Calculated properties

trigonal CoCuIn3 in P3m1, +2% biaxial strain in the (11-20) plane, other dimensions held / revPBE / density of states within about 0.2 eV of the Fermi level: 0.424 states/eV per atom
B2 PdIn, at 7.5 GPa / PBE / density of states within about 0.2 eV of the Fermi level: 0.346 states/eV per atom / mean Fermi velocity: 10.47 10⁵ m/s
orthorhombic TaW6 in Fmmm, +1% biaxial strain in the (010) plane / PBE / density of states within about 0.2 eV of the Fermi level: 0.393 states/eV per atom / energy relative to the unstrained cell: 4.395 meV/atom / mean in-plane stress, positive in tension: 4.675 GPa
orthorhombic ordered Ta0.75Nb0.25Ru in Pmmm, at 3 GPa / BLYP / density of states within about 0.2 eV of the Fermi level: 0.889 states/eV per atom
Ti2TaNbN4 in P2/m / vdW-DF-cx / density of states within about 0.2 eV of the Fermi level: 0.422 states/eV per atom
tetragonal Sr2PdHgO4 in P4/mmm / LDA (remark: doubtful) / density of states within about 0.2 eV of the Fermi level: 0.233 states/eV per atom
orthorhombic TaNbCN in Pmm2 / r2SCAN / density of states within about 0.2 eV of the Fermi level: 0.524 states/eV per atom / mean Fermi velocity: 3.760 10⁵ m/s
hexagonal close-packed Cd / LAK / density of states within about 0.2 eV of the Fermi level: 0.228 states/eV per atom
hexagonal TiMoRu6 in P-6m2, +1.6% biaxial strain in the (11-20) plane / PBEsol / density of states within about 0.2 eV of the Fermi level: 1.274 states/eV per atom / energy relative to the unstrained cell: 9.508 meV/atom / mean in-plane stress, positive in tension: 7.261 GPa
tetragonal Hf2N in P42/mnm, +2% uniaxial strain along [001] / r2SCAN / density of states within about 0.2 eV of the Fermi level: 0.414 states/eV per atom
monoclinic PdNi3 in C2/m, +1.6% uniaxial strain along [001] / revPBE / density of states within about 0.2 eV of the Fermi level: 1.681 states/eV per atom / spin polarisation near the Fermi level: -80.38 % / largest spin moment on one atom: 0.747 μB
rhombohedral Zr4C3N in R-3m / LDA+SOC / density of states within about 0.2 eV of the Fermi level: 0.169 states/eV per atom
orthorhombic TaZn2 in Cmmm, +1.6% uniaxial strain along [001] / PBEsol / density of states within about 0.2 eV of the Fermi level: 0.288 states/eV per atom / energy relative to the unstrained cell: 1.387 meV/atom / uniaxial stress, positive in tension: 1.964 GPa
LiAgFeTe2 in C2/m / LDA (remark: not the ground state) / density of states within about 0.2 eV of the Fermi level: 1.050 states/eV per atom / spin polarisation near the Fermi level: -71.60 % / largest spin moment on one atom: 2.726 μB
orthorhombic ordered Hf0.75Zr0.25 in Pmm2, +1.2% biaxial strain in the (010) plane / WC / density of states within about 0.2 eV of the Fermi level: 0.820 states/eV per atom / mean Fermi velocity: 3.346 10⁵ m/s
cubic Ag2CoPb in Fm-3m / PBEsol (remark: not the ground state) / density of states within about 0.2 eV of the Fermi level: 1.328 states/eV per atom / mean Fermi velocity: 2.008 10⁵ m/s / spin polarisation near the Fermi level: -78.34 % / largest spin moment on one atom: 1.644 μB
orthorhombic InFeNP in Pmm2, +1.5% biaxial strain in the (001) plane / PBEsol / density of states within about 0.2 eV of the Fermi level: 0.559 states/eV per atom / mean Fermi velocity: 3.537 10⁵ m/s / energy relative to the unstrained cell: 4.746 meV/atom / mean in-plane stress, positive in tension: 3.116 GPa
VWS4 in Cm, on the lattice of NbWS4 / optB86b-vdW / density of states within about 0.2 eV of the Fermi level: 0.480 states/eV per atom
monoclinic Ir2Au2Ga3Si3 in Pm, on the lattice of Ir2Au2Ga3Al3 / PBE / density of states within about 0.2 eV of the Fermi level: 0.333 states/eV per atom
Cu, at 9 GPa / PBEsol / density of states within about 0.2 eV of the Fermi level: 0.287 states/eV per atom / mean Fermi velocity: 11.13 10⁵ m/s / Drude plasma energy (mean over directions): 9.324 eV / resistivity times mean free path, ρλ (mean over directions): 6.331 10⁻¹⁶ Ω m²; vs measured: Cu (Fm-3m) at ambient pressure: plasma energy 9.3 eV (optical constants)
NbMoO4, free-standing 2D crystal, +2.4% biaxial strain in its plane / PBE / density of states within about 0.2 eV of the Fermi level: 0.313 states/eV per atom / energy relative to the unstrained cell: 24.71 meV/atom / mean in-plane stress, positive in tension: 6.404 N/m
trigonal VReSTe3 in P3m1, at 3 GPa / rVV10 / density of states within about 0.2 eV of the Fermi level: 0.904 states/eV per atom
orthorhombic ordered Zr0.5Ti0.5Si in Pmmm, at 12 GPa / PBEsol / density of states within about 0.2 eV of the Fermi level: 0.482 states/eV per atom / mean Fermi velocity: 5.175 10⁵ m/s
tetragonal Ti2CoCu in P4/mmm / vdW-DF-C09 / density of states within about 0.2 eV of the Fermi level: 1.291 states/eV per atom / mean Fermi velocity: 2.379 10⁵ m/s / largest spin moment on one atom: 0.001 μB
orthorhombic PtCu in Cmmm / PBEsol (remark: doubtful) / density of states within about 0.2 eV of the Fermi level: 0.476 states/eV per atom
rhombohedral Ag3Cu2NiSn2 in R3m, at 8 GPa / PBE / density of states within about 0.2 eV of the Fermi level: 0.342 states/eV per atom
TaNb2CN2 in Imm2 / PBE / density of states within about 0.2 eV of the Fermi level: 0.324 states/eV per atom
monoclinic Cu7Zn in P2/m / WC / density of states within about 0.2 eV of the Fermi level: 0.320 states/eV per atom
rhombohedral ZrNb3N4 in R-3m, at 2 GPa / PBEsol (remark: doubtful) / density of states within about 0.2 eV of the Fermi level: 0.452 states/eV per atom
monoclinic InVS2Se2 in Cm / PBE+D3(BJ) / density of states within about 0.2 eV of the Fermi level: 0.265 states/eV per atom / spin polarisation near the Fermi level: 83.53 % / largest spin moment on one atom: 1.725 μB
trigonal Ti4Al2CN in P-3m1, +2.25% biaxial strain in the (0001) plane, other dimensions held / PBE / density of states within about 0.2 eV of the Fermi level: 0.449 states/eV per atom / energy relative to the unstrained cell: 13.17 meV/atom / mean in-plane stress, positive in tension: 7.048 GPa
tetragonal MoTiN2 in P4/mmm, on the lattice of ZrTiN2 / WC / density of states within about 0.2 eV of the Fermi level: 0.706 states/eV per atom / mean Fermi velocity: 4.756 10⁵ m/s